First-principles data

optB88-vdW predicts that Bi2VSbO8 [I-4] (remark: doubtful: it includes the strain energy of another functional's geometry) has an enthalpy of mixing ΔH_mix from the I41/a end members BiVO4 and BiSbO4 of 14.21 meV atom⁻¹.